Simulation summary

Within r²SCAN+D3(BJ), PoAlGaS4 in I-4 (remark: doubtful: it includes the strain energy of another functional's geometry) is found to have an energy relative to the composition-weighted average of PoAl2S4 and PoGa2S4 in their I4/m forms of 1.896 meV/atom.